DFT results

crystal  symmetry  system  functional  softest optical mode frequency at q = 0 (negative if unstable) [cm^-1]
CaPbTe2  R-3m  -  DFT-PBEsol  60.79
ordered NbAs1.5P0.5  C2/m  -  MACE-MPA-0 (machine-learned potential)  68.98
Mo3Al  Immm  -  EAM (force field)  137.1
Ta2Nb3WC6  C2/m  -  PET-OMAD-S (machine-learned potential)  -63.52
MgZn4Te5  R3m  -  PET-OMAD-S (machine-learned potential)  26.55
ordered Ta0.8Nb0.2C  C2/m  -  DFT-PBE  99.53
platinum disulfide  P-3m1  2D sheet, 1 layer thick  PET-OMat-S+D3(BJ) (machine-learned potential)  292.4
ordered Ta0.5Nb0.5P  Cm  -  DFT-PBEsol  142.4
Co2Cu3  Immm  -  PET-OMat-S (machine-learned potential)  91.92
TaSiC2  R3m  -  MACE-MPA-0 (machine-learned potential)  131.9
W2MoSi6  C222  -  PET-OMAD-S (machine-learned potential)  145.3
ZrGeO4  Cmmm  -  rigid-ion Morse (force field)  137.5
Ta2NbN3  Amm2  -  DFT-PBEsol  149.6
La2YLuO6  Cm  -  DFT-PBE  76.33
PbSn2SSe2  P-3m1  -  DFT-PBE  28.72
TaW2Si6  Fmmm  -  PET-OMat-S (machine-learned potential)  121.0
NbWO4  Cmmm  -  DFT-PBEsol  124.8
ordered Mg0.5Zn0.5Se  P3m1  -  DFT-PBE  53.65
Ni3Al2Sb2  Cm  -  PET-OMat-S (machine-learned potential)  102.2
Li4Ag2PbBi  R3m  -  DFT-PBEsol  36.87
YSc2In3N6  C2/m  -  SevenNet-l3i5+D3(BJ) (machine-learned potential)  109.8
AgCuBr2  R3m  -  DFT-PBE  21.74
Ni3Ga4  C2/m  -  SevenNet-0 (machine-learned potential)  63.95
Pt2Pd4GeSi2  Amm2  -  DFT-PBE  44.85